Simulation summary

Calculations on Si-substituted Pca2₁ Hf₀.₂₅Zr₀.₇₅O₂, 6.25% of cation sites (0 GPa, Zr₂₃Hf₇Si₂O₆₄ quasirandom supercell, single configuration, single domain, 1-axis on the long axis, 3-axis on the polarization vector as defined from cubic fluorite) with r2SCAN+rVV10 (remark: a more distorted form of the stress-free polar phase is lower) yield a clamped-ion piezoelectric constant e33 of 0.54 C/m², an internal-strain part of the piezoelectric constant e33 of -2.62 C/m² and a clamped-ion elastic constant C33 of 448 GPa.